Simulation summary

At the rev-vdW-DF2 level, hexafluoroacetylacetone (enol) adsorbed on bare Ru(0001) (coverage 0.99 per nm², intact) shows a shortest C(adsorbate)-Ru(surface) bond length of 2.13 Å.

When CaCu5 (P6/mmm) is measured, a = 5.092, c = 4.086 Å (D2d). According to RPBE, CaCu<sub>5</sub> [P6/mmm] has a cell length a of 5.184 Å and a unit-cell edge length c of 4.1117 Å.

At the HSE06 (relaxed in HSE06) level, substitutional F at the O site in a-InGaZnO with In:Ga:Zn = 2:1:1 (at an O site originally bonded to Ga at 1.86 Å, Ga at 1.90 Å, In at 2.05 Å, Fermi level at the conduction band minimum, against ½F2 and ½O2) (remark: a learned potential made the glass; not checked against measurements; one site in one model) shows an energy of formation for charge state +1 of -0.93 eV.

According to PBE0-D3(BJ)//ωB97X-D3(BJ), Cl⁻ production by DEA to gas-phase PbCl<sub>2</sub> with PbCl as the neutral fragment (remark: not checked against measurements) has a 0 K thermochemical limit for the reaction of -0.12 eV.

At the RPBE//r2SCAN+rVV10 level, the removal of one surface atom as H2O(g) on HBr/MgO(100) (11.4 molecules nm⁻² adsorbed on the clean surface) (1.41 nm² cell) (remark: not checked against measurements; a rebuilt layer, which a real surface needn't reach; an upper bound) shows an energy required for removal at the least strongly held site found, any ligands being taken from the surface of 0.55 eV.

At the DFT (LDA) level, wurtzite AlN with Lu on 8.33% of the cation sites (stress-free, one quasi-random Al44Lu4N48 cell) (remark: not checked against measurements) shows a cell length a of 3.140 Å and a unit-cell edge c of 4.975 Å.

At the DFT-r2SCAN level, a Zn atom (neighbours O at 1.98, 1.99, 1.99 and 2.04 Å; nearest metal Zn at 2.71 Å; 2.05 Å from the defect) at an O vacancy (charge +2; the missing O was bonded to 4 Zn; nearest metals Zn at 1.7 Å, Zn at 2.1 Å, Zn at 2.9 Å, Zn at 2.9 Å and Zn at 3.0 Å) in amorphous In-Zn oxide (In:Zn = 1:5) (remark: not checked against measurements; a learned potential made the glass; without the cell's charged background, about 0.2 eV higher per unit of positive charge; with the core hole its sign may differ) shows a Zn 1s XPS binding energy shift (initial-state approximation) referenced to the mean of all Zn sites in the defect-free film of 0.08 eV and an initial-state contribution to the Zn 1s binding energy shift, referenced to the same atom with no defect present of 0.29 eV.

According to r2SCAN with semicore states, an O atom (bonded to 1 In and 2 Ga at 1.81 to 2.24 Å) in amorphous InGaO_x (In/Ga = 1/1) (defect-free, quenched sample 2) (remark: such values missed their lab check; a learned potential made the glass) has a ¹⁷O C_Q of 4.98 MHz.

According to harmonic transition-state theory on optB88-vdW//rev-vdW-DF2, the reaction SiClN(CH<sub>3</sub>)<sub>2</sub>* → N(CH<sub>3</sub>)<sub>2</sub>* + SiCl* on Si-terminated MnP-type RhSi(011) (axes b < a < c) (remark: the same calculation in rev-vdW-DF2 missed its lab check on barriers) has a log10 of the rate constant of the forward reaction in s⁻¹ at 200 °C of 7.4, a log10 of the rate constant of the forward reaction in s⁻¹ at 300 °C of 8.5 and a log10 of the rate constant of the forward reaction in s⁻¹ at 400 °C of 9.3.

According to PBEsol ΔSCF on r2SCAN+rVV10 geometries, an O atom (bonded to H and C, and to Si of the surface) of intact adsorbed iPrOH on dried amorphous SiO2, with strained, exposed Si and 1.4 free OH per nm² (coverage 0.69 per nm²) (remark: not checked against measurements; one small patch, and a learned potential made the glass; the surface is metastable, as it has a lower form; at best metastable, as a reacted form is lower) has a core-level O 1s binding-energy shift (relative to O bonded to H and C in gaseous iPrOH) of 2.45 eV.

According to HISS + transition-state theory with a kT/h prefactor, V_O defect in the interface region of a-HfO<sub>2</sub> on a-SiO<sub>2</sub> (2.0 Å into the amorphous HfO2 from interface 1, total charge 0, reaction: among the atoms of the O vacancy + H2, a step that breaks Hf-H, Hf-O, Hf-H, Hf-O, Hf-O and Hf-H and forms Hf-O, Hf-H, Hf-O, Hf-O, Hf-O, Hf-O, Hf-H, Hf-H and O-Si) (remark: one path at one site in one model; a more direct path may be much lower; may include a change elsewhere in the stack; not checked against measurements) has a log10 of the ZPE-corrected reverse rate constant in s⁻¹ at 125 °C of 7.2 and a log10 of the ZPE-corrected reverse rate constant in s⁻¹ at 400 °C of 9.8.

At the r2SCAN+rVV10 level, a top Hf atom (originally bonded to 6 F) carrying 1 NH3 on amorphous HfF4 (1.39 nm² cell) (remark: one site of one small amorphous model) shows a QTAIM charge of the Hf atom of 2.87 e, a Σq_Bader over the ligands of 0.14 e, a Δz(Hf), outward positive of -0.05 Å, a shortest hafnium–surface bond length of 2.09 Å and a no. of Hf-surface bonds left of 4.

According to ωB97M-V/C-PCM//B3LYP-D4, HF + Si(OH)<sub>3</sub>(OAl(OH)<sub>2</sub>(H<sub>2</sub>O)) → SiF(OH)<sub>3</sub> + Al(OH)<sub>3</sub>(H<sub>2</sub>O) (in water) (undissociated molecules at 1 mol/L in pure water, no explicit solvent) (remark: checked against only a few measurements) has a Δ<sub>r</sub>G(25 °C) of -8.9 kJ/mol.

According to DFT (LDA), yttrium-doped wurtzite Al<sub>0.67</sub>Sc<sub>0.33</sub>N (12.5% of cation sites) (stress-free, one quasi-random Al26Sc16Y6N48 cell, single domain) (remark: the same calculation in r2SCAN+rVV10 missed its lab check) has a d33 piezoelectric coefficient of 48.4 pm/V, a d31 piezoelectric coefficient of -17.6 pm/V, a d15 piezoelectric coefficient of -2.5 pm/V and a d<sub>33,f</sub> with in-plane substrate clamping, along c of 19.22 pm/V.

According to harmonic transition-state theory on RPBE//rev-vdW-DF2, CH<sub>2</sub>NCHC(CH<sub>2</sub>)O* dissociation to CH<sub>2</sub>C(O)CHNCH* + H* at the (111) surface of copper has a log10 of the rate constant of the forward reaction in s⁻¹ at 200 °C of 0.9, a log10 of the rate constant of the forward reaction in s⁻¹ at 300 °C of 3.1, a log10 of the rate constant of the forward reaction in s⁻¹ at 400 °C of 4.7 and a log10 of the reverse rate constant in s⁻¹ at 300 °C, per site at unit coverages of 8.1.

At the r2SCAN+rVV10 level, Pt adatom on free-standing 1H-MoSe<sub>2</sub> monolayer with a MoSe_6 vacancy, one Mo removed with all six nearest Se (where it lands) shows a Q<sub>B</sub>(Pt) of -0.80 e, a Hirshfeld spin population of Pt, N↑ − N↓ of 0.00 μB, a M<sub>tot</sub> of 0 μB and a nearest-neighbor Pt–Mo distance of 2.53 Å.

At the HISS level, interstitial H in amorphous InGaZnO<sub>4</sub> (cooling rate of 3 × 10¹² K/s) (remark: a learned potential made the glass; not checked against measurements; some of its traps are shallow in r2SCAN, and may ionise in a larger cell) shows a standard deviation across samples of the thermodynamic (+1/-1) transition level, each charge state at its most stable site of 0.14 eV.

According to a collision-limit estimate on CCSD(T)//PBE0-D3(BJ), the gas-phase reaction SePh2 → SePh + Ph (remark: not checked against measurements) has an upper-bound log10 k(p→∞) at 200 °C, with k in s⁻¹ of -14.8, an upper-bound log10 k(p→∞) at 300 °C, with k in s⁻¹ of -8.9 and an upper-bound log10 k(p→∞) at 400 °C, with k in s⁻¹ of -4.7.

At the DFT-r2SCAN level, substitutional N at the O site in a-InGaZnO with In:Ga:Zn = 3:1:2 (at an O site originally bonded to Ga at 1.85 Å, Zn at 2.02 Å, Zn at 2.05 Å, In at 2.11 Å) (remark: a learned potential made the glass; not checked against measurements, and a related check on crystals missed; one site in one model) shows a reaction energy E<sub>r</sub> for occupying the vacant O site from ½N<sub>2</sub> (charge state going from 0 to -1, electron chemical potential at the CBM, negative if downhill) of 1.01 eV and a reaction energy E<sub>r</sub> for occupying the vacant O site from ½N<sub>2</sub> (charge state going from +2 to -1, electron chemical potential at the CBM, negative if downhill) of 1.80 eV.

At the HSE06 (partly with r2SCAN force constants) + T-matrix and Boltzmann transport level, Fe<sub>C</sub> in zinc-blende SiC (charge +2, 2 unpaired electrons, Fe relaxed off the site, like an interstitial beside a vacancy, no free-carrier scattering, 1e20 defects/cm³) (remark: the same calculation in r2SCAN missed its lab check on dopants that give free carriers; the defect's scattering is probably a little low; leaves out scattering by the defect's spin or reorientation; from a small supercell, whose images affect the defect strongly) shows a mean phonon scattering rate at 2 THz due solely to defect-induced IFC changes of 0.24 ns⁻¹, a mean phonon scattering rate at 3 THz due solely to defect-induced IFC changes of 1.4 ns⁻¹, a mean phonon scattering rate at 4 THz due solely to defect-induced IFC changes of 5.8 ns⁻¹, a mean phonon scattering rate at 6 THz due solely to defect-induced IFC changes of 110 ns⁻¹, a mean phonon scattering rate at 8 THz due solely to defect-induced IFC changes of 180 ns⁻¹ and a mean phonon scattering rate at 12 THz due solely to defect-induced IFC changes of 120 ns⁻¹.

According to LC-ωPBE-D3(BJ)/SMD//B3LYP-D4, the aqueous cleavage of the Si-O bond of Si(OH)2F-OSi(OH)3 (a cluster model of SiO2) by NH2O⁻ (3 further explicit waters, etchant at 1 mol/L, associative path) (remark: this method missed its lab check) has a Gibbs energy of activation at 25 °C taken as the largest increase from the reactants or any preceding minimum of 62.7 kJ/mol and a log10(k<sub>Eyring</sub>/s⁻¹) per bond at 25 °C with 1 mol/L etchant of 1.8.

At the ωB97M-V//r2SCAN+rVV10 level, the reaction Zr* + 4 F* + TMEDA(g) → ZrF4(TMEDA)(g) (TMEDA = tetramethylethylenediamine) at the added Zr atom (originally bonded to 6 F) on β-ZrF<sub>4</sub>(100) with one added ZrF<sub>4</sub> unit (1.54 nm² cell) (remark: not checked against measurements) shows a ΔE<sub>rxn</sub> per atom removed (overall reaction) of -0.03 eV.

At the rev-vdW-DF2 level, the sublimation Zr2(C8H13O3)2(OiPr)6(s) → Zr2(C8H13O3)2(OiPr)6(g) (C8H13O3 has SMILES CC([O-])=CC(=O)OC(C)(C)C) (molecular crystal, space group P-1, 2 formula units per primitive cell) (remark: this method missed its lab check on differences between like compounds) shows a ΔZPE of sublimation of -4.6 kJ/mol.

At the ωB97M-V/SMD//B3LYP-D4 level, the aqueous cleavage of the Si-O bond of Si(OSiH3)2F-OSiH3 (a cluster model of SiO2) by HF with H3PO4 (3 further explicit waters, etchant at 1 mol/L, its parts already together, associative path) (remark: this method missed its lab check) shows a G(reactant complex) − G(separated reactants) at 25 °C of 31.3 kJ/mol, an activation free energy ΔG‡ from the isolated reactants to TS1 at 25 °C (H transfer with formation of the Si-F bond) of 60.0 kJ/mol, a Gibbs free energy at 25 °C of adduct intermediate Int1 referenced to the infinitely separated reactants of 43.2 kJ/mol, a Gibbs free energy of the second intermediate (adduct) relative to the separated reactants at 25 °C of 48.3 kJ/mol, a free energy of the third transition state (Si-O bond breaking) with respect to the isolated reactants at 25 °C of 53.9 kJ/mol and a product-complex free energy at 25 °C, referenced to the free reactants of 34.2 kJ/mol.

According to r2SCAN+rVV10, the reaction Hf-O + HF → Hf-F + H-O of one molecule with one Hf-O bond in amorphous-phase Hf<sub>2</sub>Si<sub>2</sub>O<sub>5</sub>N<sub>2</sub> (at one 1.96 Å bond picked for a low product, with the attacked Hf bonded to 6 O, and the leaving O to 2 Hf at an angle of 147° to the bond, in the product) (remark: a learned potential made the glass; other bonds change too; the molecule splits at another bond first; the attacked bond doesn't fully break) has a Hf–O distance for the scissile bond (attacked to departing atom) of 2.29 Å, an interatomic distance from the attacked Hf center to the F of the reacting molecule of 2.14 Å, a separation between the incoming molecule's F and the transferred H of 3.86 Å and a leaving O–transferred H separation of 1.01 Å.

At the DFT-r2SCAN level, a Zn atom (bonded to 5 O; 3.98 Å from the defect) at interstitial H (charge -1; as H on metal; nearest metals Zn at 1.7 Å, Ga at 1.7 Å, Zn at 2.9 Å, Zn at 3.0 Å and In at 3.3 Å) in amorphous mixed oxide of indium, gallium and zinc in the atomic proportions 1:1:2 (remark: such values missed their lab check; a learned potential made the glass; usually not the lowest form at this charge; includes a lasting rearrangement of the glass) shows a ⁶⁷Zn NQCC (C_Q) of 17.2 MHz and an asymmetry η<sub>Q</sub> of the quadrupole coupling tensor of 0.79.

According to PBEsol on r2SCAN geometries, slip by 1/6[11-2] on (111) in AlAs [F-43m] (in the glide set, with 2×10²⁰ free holes per cm³) (remark: not checked against measurements) has an unstable stacking fault energy γ<sub>usf</sub> with relaxation only normal to the slip plane of 1199 mJ/m² and a generalized stacking fault energy (GSFE) at the end of the slip path, relaxed only normal to the fault plane of 16.7 mJ/m².

At the PBE0-D3(BJ)//ωB97X-D3(BJ) level, the gas-phase dissociative electron attachment e⁻ + CF3C≡CH → CF3CC⁻ + H (parent molecule: 3,3,3-trifluoropropyne) (remark: not checked against measurements) shows a 0 K thermochemical limit for the reaction of 1.74 eV.

According to CCSD(T)//ωB97X-D3(BJ), the gas-phase ligand exchange Rh(CH2CHCHCH2)Cp + AlH3 → RhH(CH2CHCHCH2) + AlH2Cp (remark: not checked against measurements) has a 298 K reaction enthalpy of 185.9 kJ/mol.

At the DFT-HSE06 level, interstitial C inside the layer in free-standing monolayer InSe (remark: such values missed their lab check) shows a (−/2−) double acceptor level above the valence band of 2.51 eV, a (−/2−) double acceptor level below the conduction band of -0.24 eV and a defect level ε(-1/-2) with respect to the vacuum level of -3.93 eV.

According to optB88-vdW//rev-vdW-DF2, the elementary step CH<sub>2</sub>CO* + * → CH<sub>2</sub>* + CO* on Ir(111) (remark: the same calculation in rev-vdW-DF2 missed its lab check) has an E<sub>a</sub> from the adsorbed reactant of 0.48 eV and a transition-state level on the energy profile, with the gas-phase reactant as zero of -1.27 eV.

At the PBEsol on HSE06 geometries level, the V<sub>Ge</sub>-V<sub>Ge</sub> complex in diamond-cubic Ge [Fd-3m] (at the measured lattice, charge -3, spin 1/2, about C1 symmetry, nucleus: Ge with 3 Ge at 2.50 to 2.52 Å, 5.36 Å from the atom with the most spin) (remark: probably depends on the cell's size; sensitive to the k-mesh) shows a ∫(ρ↑ − ρ↓) dV over the atom's Voronoi cell of 0.031 electrons.